{"formula": "cadmium telluromolybdate", "sg": "P4̄2₁m", "xc": "DFT-r2SCAN", "electronic permittivity": 4.46}
{"formula": "ordered Zr₀.₇₅Ti₀.₂₅O₂", "sg": "P1", "xc": "DFT-r2SCAN", "electronic permittivity": 5.15, "lowest optical vibration at Γ [cm⁻¹]": 104, "highest vibration at Γ, with the longitudinal shift [cm⁻¹]": 812, "mean frequency of the polar vibrations [cm⁻¹]": 263}
{"formula": "Ca7Mg5Te4O24", "sg": "R3", "xc": "DFT-r2SCAN", "electronic permittivity": 3.42, "lowest optical vibration at Γ [cm⁻¹]": 55, "highest vibration at Γ, with the longitudinal shift [cm⁻¹]": 783, "mean frequency of the polar vibrations [cm⁻¹]": 70}
{"formula": "Bi2ScAlO6", "sg": "R3", "xc": "DFT-r2SCAN", "electronic permittivity": 5.50, "lowest optical vibration at Γ [cm⁻¹]": 75, "highest vibration at Γ, with the longitudinal shift [cm⁻¹]": 714, "mean frequency of the polar vibrations [cm⁻¹]": 121}
{"formula": "LiLa2VO6", "sg": "P21/c", "xc": "DFT-r2SCAN", "electronic permittivity": 5.54, "lowest optical vibration at Γ [cm⁻¹]": 57, "highest vibration at Γ, with the longitudinal shift [cm⁻¹]": 720, "lowest polar vibration [cm⁻¹]": 57, "static birefringence": 0.83}
{"formula": "chalcopyrite zinc germanium arsenide", "xc": "DFT-r2SCAN", "electronic permittivity": 13.32}
{"formula": "Li₂TaSbO₆", "sg": "P2/c", "xc": "DFT-r2SCAN", "electronic permittivity": 3.83, "lowest optical vibration at Γ [cm⁻¹]": 45, "highest vibration at Γ, with the longitudinal shift [cm⁻¹]": 837, "lowest polar vibration [cm⁻¹]": 77, "static birefringence": 1.95}
{"formula": "HfClF₃", "sg": "Cmcm", "xc": "DFT-r2SCAN", "electronic permittivity": 2.65}
{"formula": "Li4SiO4", "sg": "P42/m", "xc": "DFT-r2SCAN", "electronic permittivity": 2.49, "lowest optical vibration [cm⁻¹]": 136, "highest vibration at Γ, with the longitudinal shift [cm⁻¹]": 1021, "polar coupling factor 1/ε∞ − 1/ε0": 0.261}
{"formula": "LiLaO₂", "sg": "P4/nmm", "xc": "DFT-r2SCAN", "electronic permittivity": 4.39}
{"formula": "BaHSeI", "sg": "P6₃mc", "xc": "DFT-r2SCAN", "electronic permittivity": 3.48}
{"formula": "PbBiHg₂F₇", "sg": "P1", "xc": "DFT-HSE06", "electronic permittivity": 2.93, "lowest optical vibration at Γ [cm⁻¹]": 34, "highest vibration at Γ, with the longitudinal shift [cm⁻¹]": 463}
{"formula": "CsBaLuF₆", "sg": "R3", "xc": "DFT-r2SCAN", "electronic permittivity": 2.03, "lowest optical vibration at Γ [cm⁻¹]": 3, "highest vibration at Γ, with the longitudinal shift [cm⁻¹]": 515}
{"formula": "Nd₃CuSnS₇", "sg": "P6₃", "xc": "DFT-r2SCAN", "electronic permittivity": 7.03, "lowest optical vibration at Γ [cm⁻¹]": 44, "highest vibration at Γ, with the longitudinal shift [cm⁻¹]": 394, "mean frequency of the polar vibrations [cm⁻¹]": 134}
{"formula": "Cs2Rb2MoO5", "sg": "C2", "xc": "DFT-r2SCAN", "electronic permittivity": 3.09, "lowest optical vibration at Γ [cm⁻¹]": 48, "highest vibration at Γ, with the longitudinal shift [cm⁻¹]": 806}
{"formula": "Rb₂BiSbTe₄", "sg": "R3̄m", "xc": "DFT-r2SCAN", "electronic permittivity": 10.68}
{"formula": "CsZnNbTe₄", "sg": "I4̄", "xc": "DFT-r2SCAN", "electronic permittivity": 6.25, "lowest optical vibration [cm⁻¹]": 29, "highest vibration at Γ, with the longitudinal shift [cm⁻¹]": 275, "frequency of Cs with the other atoms held [cm⁻¹]": 39}
{"formula": "yttrium metaborate", "sg": "P1", "xc": "DFT-r2SCAN", "electronic permittivity": 2.75, "lowest optical vibration at Γ [cm⁻¹]": 126, "highest vibration at Γ, with the longitudinal shift [cm⁻¹]": 1550}
{"formula": "AgTaOCl₄", "sg": "C2/m", "xc": "DFT-r2SCAN", "electronic permittivity": 4.21}
{"formula": "ordered K₀.₅Na₀.₅TlCl₃", "sg": "R3", "xc": "DFT-r2SCAN", "electronic permittivity": 3.25}
{"formula": "potassium pentafluoroantimonate(III)", "sg": "Cmcm", "xc": "DFT-r2SCAN", "electronic permittivity": 2.34}
{"formula": "Cu2S", "sg": "Cmcm", "xc": "DFT-HSE06", "electronic permittivity": 7.23, "lowest optical vibration at Γ [cm⁻¹]": 59, "highest vibration at Γ, with the longitudinal shift [cm⁻¹]": 409}
{"formula": "LiCaP", "sg": "P6₃/mmc", "xc": "DFT-r2SCAN", "electronic permittivity": 7.45}
{"formula": "KC4N3", "sg": "R-3c", "xc": "DFT-r2SCAN", "electronic permittivity": 2.50, "lowest optical vibration at Γ [cm⁻¹]": 48, "highest vibration at Γ, with the longitudinal shift [cm⁻¹]": 2282}
{"formula": "copper(I) tetracyanoborate", "sg": "P4̄3m", "xc": "DFT-r2SCAN", "electronic permittivity": 3.14}
{"formula": "chalcopyrite copper aluminum ditelluride", "xc": "DFT-r2SCAN", "electronic permittivity": 8.59, "lowest optical vibration at Γ [cm⁻¹]": 61, "highest vibration at Γ, with the longitudinal shift [cm⁻¹]": 330, "polar coupling factor 1/ε∞ − 1/ε0": 0.0178}
{"formula": "K₂AgBiCl₆", "sg": "R3", "xc": "DFT-r2SCAN", "electronic permittivity": 3.58}
{"formula": "ordered Cs₀.₅K₁.₅Se", "sg": "Pn3̄m", "xc": "DFT-r2SCAN", "electronic permittivity": 3.18}
{"formula": "NaGaS₂", "sg": "I4/mcm", "xc": "DFT-r2SCAN", "electronic permittivity": 4.84, "lowest optical vibration [cm⁻¹]": 73, "highest vibration at Γ, with the longitudinal shift [cm⁻¹]": 397, "frequency of Na in step with its own copies [cm⁻¹]": 122}
{"formula": "potassium tetrafluorobromate", "sg": "I4/mcm", "xc": "DFT-r2SCAN", "electronic permittivity": 2.30}
{"formula": "Cs₂PbF₆", "sg": "P3̄m1", "xc": "DFT-HSE06", "electronic permittivity": 2.20, "lowest optical vibration at Γ [cm⁻¹]": 47, "highest vibration at Γ, with the longitudinal shift [cm⁻¹]": 515}
{"formula": "Cs₂BiCl₃F₂", "sg": "Cmcm", "xc": "DFT-r2SCAN", "electronic permittivity": 3.03}